Calculated properties

r2SCAN+rVV10 run on anatase cell of 8 TiO₂ units in which gadolinium replaces 2 of the titanium atoms and 1 oxygen atom is missing, lowest arrangement found, stress-free, space group P1, the ideal anatase cell's axes a ≤ b (remark: not checked against measurements; the anatase cell is probably only metastable; the anatase cell is partly reconstructed; an anion lies between two sites, so this means little; includes local shifts around the defects) finished: site-averaged Ti polar displacement δa = 0.083 Å, mean polar off-centring of titanium along the b axis = 0.072 Å, average Ti polar off-centering along c = 0.091 Å, polarization estimated from nominal ionic charges = 26.2 μC/cm²
r2SCAN run on amorphous InGaZnO4 of low density (5.53 g/cm³), Ga atom (bonded to 4 O; 3.74 Å from the defect) at an O vacancy (charge 0; the missing O was bonded to 1 In, 2 Ga and 1 Zn; nearest metals Zn at 1.5 Å, Ga at 1.7 Å, Ga at 2.3 Å, In at 2.4 Å and Ga at 3.7 Å) (remark: not checked against measurements; a learned potential made the glass; with the core hole its sign may differ) finished: Ga 1s XPS binding energy shift (initial-state approximation) referenced to the mean of all Ga sites in the defect-free film = -0.25 eV, initial-state ΔBE(Ga 1s) vs. the same atom without the defect = 0.00 eV
optB88-vdW//rev-vdW-DF2 run on MoOBr₃/Mo(110) adsorption system (remark: the same calculation in rev-vdW-DF2 missed its lab check on binding energies) finished: ΔG of adsorption at 200 °C and a pressure of 10 Pa, harmonic adsorbate model = -4.28 eV, ΔG of adsorption at 300 °C and a pressure of 10 Pa, harmonic adsorbate model = -3.98 eV, ΔG of adsorption at 400 °C and a pressure of 10 Pa, harmonic adsorbate model = -3.67 eV
r2SCAN+rVV10 run on 50 cat.% Zr-doped tetragonal HfO₂ (P42/nmc), dopants filling adjacent cation planes in turn normal to the polar-phase b axis, stress-free, Hf16Zr16O64 cell finished: density = 8.330 g/cm3, effective polar vibrational mode frequency = 178 cm-1
HSE06 run on Ge replacing Zn, plus added H, near the interface of an amorphous Al₂O₃ layer on amorphous InGaZn₄O₇, 2.3 Å into the amorphous InGaZn4O7 from interface 1 (remark: one site in one model; its depth differs with its charge; not checked against measurements) finished: H binding energy with EF at the valence band edge of a-InGaZn₄O₇ (free-atom reference, positive = bound) = 4.17 eV, binding energy of H relative to a free H atom (positive if bound), Fermi level at midgap of amorphous InGaZn₄O₇ = 2.93 eV
transition-state theory on ωB97M-V//r2SCAN+rVV10 run on a-SiO₂ slab with 4.1 surface OH per nm², reaction O-[C4H12NSi]* + HfCp(NMe2)3 → O-Hf(C5H5)(NMe2)2* + [C4H12NSi]NMe2 (HfCp(NMe2)3 = (cyclopentadienyl)tris(dimethylamido)hafnium) at a full inhibitor layer of bis(dimethylamino)dimethylsilane (bound by SiMe2(NMe2)2 + H* → SiC4H12N* + C2H7N; 2.1 per nm²), less one molecule per cell,, 1.45 nm² cell, gas at 10 Pa (remark: not checked against measurements; one patch of a glass that a learned potential made; the reference layer relaxed to a lower form; the slab has a lower form; with estimated vibrations) finished: common logarithm of the forward reaction rate coefficient (per second, from the adsorbed state) at 250 °C = -6.5
harmonic transition-state theory on optB88-vdW//rev-vdW-DF2 run on dissociation of adsorbed SiClF₃ into SiClF₂* and F* on Si-terminated C54 TiSi₂(111) (remark: the same calculation in rev-vdW-DF2 missed its lab check on barriers; DFT didn't follow the whole path) finished: log10 of the forward rate constant in s⁻¹ at 200 °C = 3.5, log10 of the forward rate constant in s⁻¹ at 300 °C = 4.9, log10 of the forward rate constant in s⁻¹ at 400 °C = 5.9, log10 of the reverse reaction rate per site in s⁻¹ at unit coverages and 300 °C = 3.3, base-10 logarithm of the reactive sticking coefficient at 300 °C = -8.1
r2SCAN molecular dynamics run on bare W(110) surface, one impact of a neutral 5 eV F atom, incident along the normal, aimed at a point 0.1 Å from the highest W atom, on a line that passes 0.10 Å from W at the top and 1.48 Å from W 2.1 Å below the top, slab at 0 K (remark: the total energy wasn't well conserved; one trajectory, not a mean) finished: residual kinetic energy of the retained atoms when the run ends at 104 fs = 0.46 eV, change in potential energy ΔU at the end of the trajectory, t = 104 fs = 1.02 eV, total energy absorbed by the damping that represents the bulk at the final time of 104 fs = 0.01 eV
r2SCAN+rVV10 run on Ru(0001) with an adatom, added Ru atom (originally bonded to 3 Ru) carrying 2 HCOO, 1.57 nm² cell (remark: its electronic state is in doubt) finished: QTAIM charge of the Ru atom = 0.51 e, total net charge on the ligands (Bader) = -1.22 e, outward displacement Δz of the ruthenium atom = -0.01 Å, shortest ruthenium–surface bond length = 2.32 Å, number of remaining Ru–surface bonds = 4
scalar-relativistic Hartree-Fock run on potassium–platinum neutral-atom pair in isolation, lowest electronic state found, relative to the separate atoms (remark: not checked against measurements) finished: potential energy of interaction with the atoms 0.3 Å apart = 8512.2 eV, potential energy of interaction with the atoms 0.35 Å apart = 5719.4 eV, potential energy of interaction with the atoms 0.4 Å apart = 3951.2 eV, potential energy of interaction with the atoms 0.45 Å apart = 2789.7 eV, potential energy of interaction with the atoms 0.5 Å apart = 2018.7 eV, potential energy of interaction with the atoms 0.6 Å apart = 1130.8 eV
r2SCAN on r2SCAN+rVV10 geometries run on 2H-MoSe2 (P63/mmc) with Br on 1.56% of the Se sites (5.0×10²⁰ cm⁻³), bulk layered crystal, periodic array of neutral dopants, at the undoped r2SCAN+rVV10 lattice (remark: the same calculation in HSE06 missed its lab check) finished: spin-orbit-induced relative change in m*_opt of the undoped host at equivalent rigid-band electron doping = -1 %
LDA on r2SCAN+rVV10 geometries run on ferroelectric Pca2_1 Hf₀.₅Zr₀.₅O₂(001) film sandwiched between W(110) electrodes under short-circuit conditions, 8 cation planes thick, ordered alloy, bcc W strained to fit the film, abrupt single-domain model, polarization counted from cubic fluorite, with 1/2 N added for each outermost cation at its top interface (remark: not checked against measurements) finished: change in mean electron barrier of both interfaces on polarization reversal (Pup − P_down) = -0.11 eV, energy per unit area for upward polarization relative to downward = -0.03 J m⁻²
HSE06 run on N dangling bond (back-bonded to two Si atoms) with added H near the Si₃N₄/Si(001) interface, 0.4 Å into the amorphous Si3N4 from interface 1 (remark: one site in one model; the defect moves or rebonds away from this site; a lower structure may be missing; not checked against measurements) finished: energy required to remove the H atom to a free neutral atom at fixed defect charge 0 = 3.31 eV, hydrogen binding energy referenced to the free atom for a Fermi level at the silicon valence band edge (positive when bound) = 3.02 eV, Eb vs. free H atom (EF at Si midgap, positive if bound) = 3.31 eV, H detachment energy to a free atom (electron chemical potential at the Si conduction band bottom, positive if bound) = 2.77 eV
r2SCAN+rVV10 run on CaHfO₃ in its perovskite form, (111) film at +2% biaxial strain, space group P21/c, pseudocubic axes a ≤ b ≤ c (remark: this method missed its lab check; r2SCAN+rVV10 missed a lab check of how strain shifts anatase's soft mode) finished: polar soft-mode frequency ωSM along a = 185 cm-1, wavenumber of the soft transverse optical phonon polarised along b = 185 cm-1, soft TO mode frequency for E ∥ c = 88 cm-1, soft-mode share of the a-axis lattice permittivity = 0.19, soft-mode fraction of the ionic dielectric constant along b = 0.19, fraction of the c-axis ionic permittivity due to the soft mode = 0.27
rev-vdW-DF2 run on surface reaction NH₂_ads → NH_ads + H_ads on single-crystal Ni(111) finished: d(N–H) at the transition state for the bond being cleaved = 1.36 Å, absolute value of the transition-state imaginary frequency, frozen slab = 1039 cm-1, Bader charge on the adsorbate in the transition state (net) = -0.52 e, E_ZPE(TS) − E_ZPE(IS) = -0.21 eV
r2SCAN run on a-In-Zn-O (cation ratio In:Zn = 1:3), O atom (bonded to 1 In and 3 Zn; 2.81 Å from the defect) at interstitial H (charge -1; as a hydroxyl; nearest metals Zn at 2.3 Å, Zn at 2.3 Å, Zn at 2.4 Å, Zn at 2.5 Å and Zn at 2.7 Å) (remark: not checked against measurements; a learned potential made the glass; it may ionize in a larger cell; metals trap two of the electrons, and in HSE06 such forms are almost never as stable as charge +1; includes a lasting rearrangement of the glass; without the cell's charged background, about 0.2 eV higher per unit of positive charge; with the core hole its sign may differ) finished: O 1s XPS binding energy shift (initial-state approximation) referenced to the mean of all O sites in the defect-free film = 0.03 eV, initial-state ΔBE(O 1s) vs. the same atom without the defect = -0.04 eV
TASK run on interstitial H near the interface of h-BN on monolayer MoS2, 3.6 Å into the h-BN from interface 2, bonded to 1 N at charge +1, bonded to 2 B at charge -1 (remark: one site in one model; shallow levels aren't counted; includes a wider rearrangement of the stack) finished: thermodynamically stable charge state over the entire 1L-MoS₂ band gap = 1 e
HSE06 at r2SCAN's lattice run on 4H-SiC, defect pair of O substituting for C and Ti substituting for Si (O_{C}–Ti_{Si}), 4H polytype, charge 0, Cs symmetry (remark: the ground state's spin is unsure) finished: average distance between the defect O atom and 2 neighboring Si atoms = 1.694 Å
HSE06 on r2SCAN geometries run on In-Ga-Zn oxide (amorphous, 2:1:2 metal atomic ratio), O atom (of a hydroxyl; neighbours Zn at 1.94 Å (which has 4 O), Zn at 2.03 Å (4 O), In at 2.43 Å (6 O); H at 0.973 Å; 0.97 Å from the defect) at interstitial H (charge -1; as a hydroxyl; nearest metals Zn at 2.3 Å, In at 2.5 Å, Zn at 2.5 Å, In at 2.6 Å and Ga at 2.7 Å) (remark: such values missed their lab check; a learned potential made the glass; it may ionize in a larger cell; metals trap two of the electrons, and in HSE06 such forms are almost never as stable as charge +1; includes a lasting rearrangement of the glass) finished: oxygen-17 quadrupolar coupling C_Q = -5.65 MHz, quadrupolar asymmetry parameter ηQ = 0.33
PBE0-D3(BJ) run on gas-phase reaction Ge(OtBu)2 → Ge(OtBu) + OtBu (remark: not checked against measurements) finished: BDE at 298 K = 368.8 kJ mol⁻¹, reaction entropy change at 298 K, 1 bar = 191 J/(mol K)
HSE06 run on O vacancy with added 2 F near the interface of HfO2/SiO2 on Si0.75Ge0.25(001) strained to Si, 0.1 Å into the amorphous SiO2 from interface 1, the upper (001) face of Si0.75Ge0.25 against SiO2 (remark: one site in one model) finished: net spin magnetic moment in charge state +2 = 0.00 Bohr magnetons
r2SCAN+rVV10 run on Pca2_1 Hf₀.₅Zr₀.₅O₂:(Al,Sc) with 6.25% Al and 6.25% Sc on the cation sublattice and 3.12% charge-compensating V_O on the O sublattice, stress-free, one quasi-random Hf14Zr14Al2Sc2O62 cell, uniform polarization reversal through the tetragonal structure (remark: not checked against measurements; a more distorted form of the stress-free polar phase is lower; probably an upper bound) finished: polarization reversal barrier = 51.2 meV per formula unit
ωB97X-D3(BJ) run on the transition state of the gas-phase protolysis Rh(cod)Cp + HCl → Rh(cod)Cl + CpH, singlet path; cod: 1,5-cyclooctadiene finished: length of the breaking Rh–C bond = 2.23 Å, order of the breaking rhodium-carbon bond from Mayer analysis = 1.82, length of the breaking H–Cl bond = 1.89 Å, order of the breaking hydrogen-chlorine bond from Mayer analysis = 0.30, incipient Rh–Cl bond distance = 3.52 Å, Mayer bond order of the forming Rh-Cl bond = 0.15
r2SCAN + harmonic transition-state theory run on normal O site near the interface of an amorphous HfO₂ film on amorphous InGa₃Zn₂O₈, 5.8 Å into the amorphous HfO2 from interface 1, total charge +1, reaction: O-H → H on another O, sought towards the channel's middle (remark: one path at one site in one model; the reactants have a lower arrangement; only H's modes are counted; no tunnelling; not checked against measurements) finished: factor by which the forward reaction is faster with hydrogen than with deuterium at 125 °C = 3.8, factor by which the forward reaction is faster with hydrogen than with deuterium at 400 °C = 2.3
ωB97M-V//ωB97X-D3(BJ) run on the gas-phase dissociative electron attachment e⁻ + BiMe → Bi⁻ + CH3 (remark: not checked against measurements) finished: minimum energy thermochemically required for the reaction at 0 K = 0.68 eV
RPBE run on near-interface C dangling bond backed by three Si, SiO₂ on the polar faces of 4H-SiC, model 4, 0.8 Å into the 4H-SiC from interface 2, the C face, (000-1), of 4H-SiC against SiO2, total charge 0, reaction: C• + H2 → C-H + H (remark: one path at one site in one model; the products have a lower arrangement; the same calculation in HSE06 missed its lab check) finished: ΔEFS vs. DB⁰ + H₂(g) = 1.07 eV
LAK on r2SCAN geometries run on 3C-SiC (F-43m) containing 1.5×10²¹ cm⁻³ of substitutional N_C (3.12% of the C sublattice), periodic array of neutral dopants, at the undoped r2SCAN lattice, no spin-orbit coupling (remark: not checked against measurements) finished: number of free electrons donated by each dopant atom = 1
DD-PBE0 run on interstitial O₂ molecule in a-InGaZnO of composition In:Ga:Zn = 2:1:1, at a site beside a void where it rests at charge 0 as a triplet O2 molecule, with O bonded to no metal, and O bonded to no metal, Fermi level at the conduction band minimum, against O2 gas (remark: a learned potential made the glass; not checked against measurements, and a related check on crystals missed; without dispersion; one site in one model) finished: defect formation energy, q = 0 = 0.11 eV, defect formation energy, q = -1 = -0.43 eV, defect formation energy, q = -2 = -0.51 eV
scalar-relativistic CCSD(T) run on an isolated pair of neutral Rh and W atoms, lowest electronic state found, relative to the separate atoms (remark: not checked against measurements; lacks spin-orbit coupling, which matters here) finished: potential energy of interaction with the atoms 1.1 Å apart = 135.1 eV, potential energy of interaction with the atoms 1.2 Å apart = 80.12 eV, potential energy of interaction with the atoms 1.3 Å apart = 46.35 eV, potential energy of interaction with the atoms 1.4 Å apart = 25.54 eV, potential energy of interaction with the atoms 1.5 Å apart = 12.82 eV, potential energy of interaction with the atoms 1.6 Å apart = 5.167 eV
r2SCAN+rVV10 run on amorphous SiO₂ containing one OH for every six silicon atoms (simulated as Si₃₆O₇₅H₆), one CO molecule, at one cell's bottleneck, in a ring of 6 Si and 6 O atoms, centred 1.93 Å from the nearest atom of the undisturbed glass, closest contact C to O 2.47 Å (remark: not checked against measurements; the glass is a bond-switching model) finished: energy barrier for permeation from the gas phase to the highest saddle point on the most favourable path through the glass = 1.31 eV, activation energy for diffusion, from the most stable site to the top of the easiest path through the glass = 1.65 eV, ZPVE contribution to the permeation energy barrier = 0.07 eV
rev-vdW-DF2 run on Si-terminated NiSi₂(111) slab with Ta substituted at one Si site 3.0 Å below the surface finished: height of the tantalum atom over the uppermost atoms of the pristine surface = -2.91 Å, Ta displacement from the ideal lattice site = 0.13 Å, minimum Ta–Ni interatomic distance = 2.40 Å, minimum Ta–Si interatomic distance = 2.70 Å, partial charge on Ta from Bader analysis = 1.16 e, Δr_max (host atoms) = 0.21 Å
CCSD(T)//PBE0-D3(BJ) run on gas-phase reaction RhCp(chd) → RhCp + chd, chd: 1,3-cyclohexadiene (remark: not checked against measurements) finished: BDE at 298 K = 357.9 kJ mol⁻¹